First-principles data

Crystal	Symmetry	System	Theory	Result
Rb2MoO4	P-1	W substituting for Mo, 1 in 4	r²SCAN	theoretical largest gap near E_F 4.886 eV; theoretical electronic gap between occupied and empty levels 4.886 eV
NiAs2	No. 225	(3 1 1) face, 8.8 Å thick film	RPBE	work function Φ 4.42 eV